* Cl-terminated α-cristobalite SiO2(101) (4.9 Cl/nm²), bis(ethylbenzene)molybdenum adsorbed, 1.63 nm² supercell: r2SCAN+rVV10 difference in cell dipole moment, after minus before adsorption (positive if its positive end points outward) 0.07 e Å, ΔE_ZPE of adsorption 0.02 eV, harmonic-limit adsorption entropy at 250 °C, 1 bar -194 J/(mol K)
* bare Ru(10-10), reaction HfCl4 → HfCl4* (between the inhibitors) at a full inhibitor layer of (dimethylamino)trimethylsilane (bound by SiMe3(NMe2) → SiC5H14N* + ½ H2; 2.2 per nm²), 0.92 nm² cell: r2SCAN+rVV10 (remark: not checked against measurements; r2SCAN+rVV10's magnetism here may be an artefact; the top may be a constrained point on the way into the layer) ETS − E(separated reactants) -0.51 eV, activation energy from the adsorbed state 0.43 eV
* bare W(110), reaction C4H9S* → C4H9* + S* at a full inhibitor layer of butanethiol (bound by BuSH → C4H9S* + ½ H2; 6.1 per nm²), 1.48 nm² cell: transition-state theory on optB88-vdW//r2SCAN+rVV10 (remark: r2SCAN+rVV10 missed its lab check on layers' densities and losses; the products may lie far above their lowest places; with estimated vibrations) log10 kr (reverse reaction, kr in s⁻¹) at 250 °C 6.1
* amorphous HfO2 with 6.7 OH per 100 Å² of surface, reaction O-H* + GaCl3 → O-GaCl2* + HCl, 1.19 nm² supercell: r2SCAN+rVV10 (remark: this method missed its lab check on barriers; a lower path may exist; includes a surface proton's move; one patch of a glass that a learned potential made; the products lie above the transition state; the saddle covers only an earlier part of the step) activation energy from the adsorbed state 1.17 eV
* clean Cu(111), reaction Co(CO)3(NO) → Co(CO)2(NO)* + CO* at a full inhibitor layer of butanethiol (bound by BuSH → C4H9S* + ½ H2; 6.1 per nm²), less one molecule per cell,, 10 Pa gas pressure, 1.48 nm² cell: transition-state theory on r2SCAN+rVV10 (remark: not checked against measurements; from a constrained structure, not a true saddle; the inhibitors move aside, over an unknown barrier; the product can fall back, so it assumes a further step that takes 1 s; the top may be a constrained point on the way into the layer; with estimated vibrations) log10 of the net rate per site in s⁻¹ at 150 °C, ignoring competing reactions -17.7, log10 of the net rate per site in s⁻¹ at 250 °C, ignoring competing reactions -16.8, log10 of the net rate per site in s⁻¹ at 350 °C, ignoring competing reactions -16.2
* TiN (100), bare, MoCl5 adsorbed on a full inhibitor layer of isopropanol (bound by iPrOH → C3H7O* + ½ H2; 5.0 per nm²), less one molecule per cell,, 10 Pa gas pressure, 1.78 nm² cell: transition-state theory on optB88-vdW//r2SCAN+rVV10 (remark: not checked against measurements; with estimated vibrations) log10 of the equilibrium fractional coverage by the intact molecule at 400 °C, ignoring reactions 0.0
* clean Mo(110), reaction [C4H7O]* + MoF6 → F* + [C4H7O]MoF5* at a full inhibitor layer of butanal (bound by butanal → C4H7O* + ½ H2; 5.9 per nm²), less one molecule per cell,, 10 Pa gas pressure, 1.54 nm² cell: transition-state theory on r2SCAN+rVV10 (remark: not checked against measurements; from a constrained structure, not a true saddle; the adsorbed precursor is ionized, so this holds only at about one per cell; with estimated vibrations) log10 A (s⁻¹), reaction from the adsorbed state, 400 °C 12.3, log10(k/s⁻¹) from the adsorbed state at 400 °C 8.5
* amorphous Al2O3 with 7.2 OH per 100 Å² of surface, reaction O-H* + MoCl5 → O-MoCl4* + HCl at a full inhibitor layer of phenylphosphonic acid (bound by PhPO3H2 + OH* → PC6H6O3* + H2O; 3.6 per nm²), less one molecule per cell,, 1.11 nm² supercell: r2SCAN+rVV10 (remark: one patch of a glass that a learned potential made; the slab has a lower form) reacting H–Cl bond distance at the saddle point 1.57 angstrom, reacting Mo–O bond distance at the saddle point 2.19 angstrom, reacting O–H bond distance at the saddle point 1.18 angstrom, reacting Mo–Cl bond distance at the saddle point 2.83 angstrom